DFT results

r2SCAN+rVV10 run on tetragonal (P4mm) BaTiO₃(001) sandwiched between short-circuited Cr(001) electrodes, 16 cation planes thick, ending in TiO2 below and BaO above, bcc Cr strained to fit the film, abrupt single-domain model, polarized away from the top interface, at the interface that the polarization points toward (remark: not checked against measurements) finished: areal density of contacts from the film's O to the electrode's Cr = 12.7 per nm², shortest length of contacts from the film's O to the electrode's Cr = 1.88 Å, mean length of contacts from the film's O to the electrode's Cr = 1.88 Å, areal density of contacts from the film's Ti to the electrode's Cr = 31.8 per nm², shortest length of contacts from the film's Ti to the electrode's Cr = 2.68 Å, mean length of contacts from the film's Ti to the electrode's Cr = 2.76 Å